{"compound": "Sr2CeO4", "space_group": "Pbam", "method": "r²SCAN", "highest LO frequency of the IR-active modes [1/cm]": 555}
{"compound": "RbPt2Se3", "space_group": "R-3m", "method": "r²SCAN and r²SCAN+rVV10", "highest LO frequency of the IR-active modes [1/cm]": 232}
{"compound": "SrGeRuO6", "space_group": "P-31c", "method": "r²SCAN and HSE06", "highest LO frequency of the IR-active modes [1/cm]": 720}
{"compound": "Na2MnCl4", "space_group": "Pbam", "method": "r²SCAN+U and HSE06", "highest LO frequency of the IR-active modes [1/cm]": 285}
{"compound": "lead zirconium oxide PbZrO4", "space_group": "I4_1md", "method": "r²SCAN", "highest LO frequency of the IR-active modes [1/cm]": 666}
{"compound": "Mg3AsN", "space_group": "P4/mbm", "method": "r²SCAN", "highest LO frequency of the IR-active modes [1/cm]": 624}
{"compound": "Sr5Se7", "space_group": "P-1", "method": "r²SCAN and r²SCAN+rVV10", "highest LO frequency of the IR-active modes [1/cm]": 257}
{"compound": "bismuth indium oxide BiInO3", "space_group": "R3c", "method": "r²SCAN", "highest LO frequency of the IR-active modes [1/cm]": 584}
{"compound": "AgSO3", "space_group": "P2_1/c", "method": "r²SCAN", "highest LO frequency of the IR-active modes [1/cm]": 1270}
{"compound": "NiCoV4O12", "space_group": "P1", "method": "r²SCAN+U and HSE06", "highest LO frequency of the IR-active modes [1/cm]": 1039}
{"compound": "praseodymium lutetium oxide PrLuO3", "space_group": "Pnma", "method": "r²SCAN", "highest LO frequency of the IR-active modes [1/cm]": 609}
{"compound": "Ga5AgSe4S4", "space_group": "P-42m", "method": "r²SCAN", "highest LO frequency of the IR-active modes [1/cm]": 369}
{"compound": "Al4GeO8", "space_group": "C2/m", "method": "r²SCAN", "highest LO frequency of the IR-active modes [1/cm]": 947}
{"compound": "barium gadolinium nickel oxide BaGd2NiO5", "space_group": "Immm", "method": "r²SCAN+U and HSE06", "highest LO frequency of the IR-active modes [1/cm]": 769}
{"compound": "nickel indium gallium fluoride NiInGaF6", "space_group": "P312", "method": "r²SCAN+U and HSE06", "highest LO frequency of the IR-active modes [1/cm]": 523}
{"compound": "FeGe4P4", "space_group": "P1", "method": "r²SCAN", "highest LO frequency of the IR-active modes [1/cm]": 420}